Calculations on PtV2Si2 (P4/mbm) with WC yield a density of states within about 0.2 eV of the Fermi level of 0.823 states/eV per atom. With SCAN, we obtain for C15 TiCr2 (+0.5% uniaxial deformation along [111]) a density of states within about 0.2 eV of the Fermi level of 0.501 states/eV per atom. With BEEF-vdW, we obtain for NbWTe4 (Cm) a density of states within about 0.2 eV of the Fermi level of 0.457 states/eV per atom. With AM05, we obtain for Ag2AuIn (P4/mmm) a density of states within about 0.2 eV of the Fermi level of 0.287 states/eV per atom and a mean Fermi velocity of 12.14 10⁵ m/s. With r²SCAN, we obtain for Y3Hg2Ga (P4/mmm) a density of states within about 0.2 eV of the Fermi level of 0.701 states/eV per atom. With r²SCAN, we obtain for SrCu2In2 (I4/mmm) a density of states within about 0.2 eV of the Fermi level of 0.465 states/eV per atom. With r²SCAN, we obtain for PdAg (P-6m2) a density of states within about 0.2 eV of the Fermi level of 0.448 states/eV per atom, a mean Fermi velocity of 6.959 10⁵ m/s, a Drude plasma energy (mean over directions) of 6.432 eV, a Drude plasma energy (in the basal plane) of 6.603 eV, a Drude plasma energy (along c) of 6.076 eV and a resistivity times mean free path, ρλ (mean over directions) of 9.279 10⁻¹⁶ Ω m². Calculations on HfInSn (Cmcm) with r2SCAN+SOC yield a density of states within about 0.2 eV of the Fermi level of 0.455 states/eV per atom. With vdW-DF-C09, we obtain for InBNAs (R3m) a density of states within about 0.2 eV of the Fermi level of 0.171 states/eV per atom. With rSCAN, we obtain for MnAl2 (P6/mmm) (remark: not the ground state) a density of states within about 0.2 eV of the Fermi level of 0.533 states/eV per atom, a mean Fermi velocity of 5.061 10⁵ m/s, a spin polarisation near the Fermi level of -22.67 % and a largest spin moment on one atom of 3.453 μB. Calculations on ScAg2Zn3 (P6/mmm) (lattice fixed to that of ScPd2Zn3) with r²SCAN yield a density of states within about 0.2 eV of the Fermi level of 0.427 states/eV per atom, a Drude plasma energy (mean over directions) of 5.119 eV, a Drude plasma energy (in the basal plane) of 4.432 eV, a Drude plasma energy (along c) of 6.272 eV, a resistivity times mean free path, ρλ (mean over directions) of 12.94 10⁻¹⁶ Ω m² and a resistivity times mean free path, ρλ (in the basal plane) of 15.30 10⁻¹⁶ Ω m². With rMS-RPBEl, we obtain for AuGa (Pnma) (remark: doubtful) a density of states within about 0.2 eV of the Fermi level of 0.219 states/eV per atom. With HSEsol, we obtain for VW (Amm2) (lattice fixed to that of TiW) (remark: doubtful) a density of states within about 0.2 eV of the Fermi level of 0.996 states/eV per atom. Calculations on SrPdSb (P63/mmc) with r²SCAN yield a density of states within about 0.2 eV of the Fermi level of 0.739 states/eV per atom, a Drude plasma energy (mean over directions) of 4.502 eV, a Drude plasma energy (in the basal plane) of 5.431 eV, a Drude plasma energy (along c) of 1.342 eV, a resistivity times mean free path, ρλ (mean over directions) of 16.91 10⁻¹⁶ Ω m² and a resistivity times mean free path, ρλ (in the basal plane) of 12.53 10⁻¹⁶ Ω m². Calculations on Ta2ZrCN2 (P3m1) with r²SCAN yield a density of states within about 0.2 eV of the Fermi level of 0.386 states/eV per atom. Calculations on NbW (Fd-3m) (under uniaxial strain of -3% in the [001] direction, other dimensions fixed) with MVS yield a density of states within about 0.2 eV of the Fermi level of 0.626 states/eV per atom and a mean Fermi velocity of 7.308 10⁵ m/s.